Computed values

r²SCAN run on YAlSn2 in P4/mmm finished: small-sphere absorption in water over the 400–700 nm range = 12 μm²/μm³, small-sphere absorption in water over the 700–1350 nm range = 2.9 μm²/μm³
r²SCAN run on Al3Hf3Pd2Zn in No. 189 finished: small-sphere absorption in water over the 400–700 nm range = 14 μm²/μm³, small-sphere absorption in water over the 700–1350 nm range = 4.1 μm²/μm³